compound, system, method, remark, min. Al-O bond distance [Å], largest bond length d(Al–O) [Å], d(Al–F_ads) [Å]
hydroxylated (0001) surface of α-Al2O3 with a bridging OH density of 15.3 nm⁻², "surface Al atom (bonded to 5 O, and to F of the adsorbate; 1.3 Å below the adsorbate-free surface's top heavy atom; one of 2 alike) beside reacted SnF4 (split into F3HOSn (with OH from the slab, on O) and F (on Al)), coverage 0.73 per nm²", r2SCAN+rVV10, other products may be lower, 1.86, 1.89, 1.96